formula, system, method, remark, adsorption energy (negative if bound) [eV]
"SiMe3(NMe2) adsorbed on GaN(0001), with three F for every four top Ga atoms", "coverage 0.95 × 10¹⁴ cm⁻², molecular state", rev-vdW-DF2//r2SCAN+rVV10, not checked against measurements; the slab has an unscreened polarization field; a bond of the surface opens, -1.57